Task: estimate the r2SCAN meta-GGA result for Hg2PoTe (P4/mmm) (+1% uniaxial strain parallel to [110]).
Answer: electronic DOS in a window of about ±0.2 eV centered on the Fermi energy 0.603 states/eV per atom, mean Fermi velocity ⟨vF⟩ 7.470 10⁵ m/s, energy relative to the unstrained structure 0.674 meV/atom and tension-positive uniaxial stress 0.681 GPa